orthorhombic Sc$_2$MgIr$_3$ in No. 65 by DFT (r2SCAN) => reflectivity at 450 nm 42 %, reflectivity at 550 nm 54 %, reflectivity at 633 nm 62 %, reflectivity at 650 nm 63 %
LaCo2Ga2 in I4/mmm by DFT (r2SCAN) => bulk modulus K 82 GPa
rhombohedral Li$_2$CaAl$_2$Ge$_2$ in No. 166 by DFT (r2SCAN) => DOS at the Fermi level 0.12 per eV per atom
Rb8Tl11 in R-3c by DFT (r2SCAN) => saturation magnetic polarisation J$_s$ 0.011 T, spin polarisation at the Fermi level 10 %